Mn3Ge (Pm-3n) by r²SCAN => shear modulus 64 GPa, Young's modulus 151 GPa
SbPO4 (P4/nmm) by HSE => calculated least direct gap 5.28 eV